Simulation summary

According to r2SCAN meta-GGA, rhombohedral Ba3O8V2 [R-3m] (pressure: 12 GPa) (remark: doubtful: two programs disagree under PBEsol) has a shortest bond length from Ba to its first coordination sphere of 2.533 angstrom.
According to DFT (PBEsol), rhombohedral Cl6Na2RbRh [R3] has an atomic volume of 26.8 A^3/atom.
At the SevenNet-0 (machine-learned potential) level, monoclinic Br2Cs4FH [P2/m] shows a Debye temperature from elastic wave velocities of 131.1 K.
According to DFT (PBEsol), monoclinic BNi [P2_1/m] has an electronic density of states near the Fermi level (within about 0.4 eV) of 0.311 states/eV per atom and a maximum zone-centre vibrational frequency of the computational cell of 789.2 cm-1.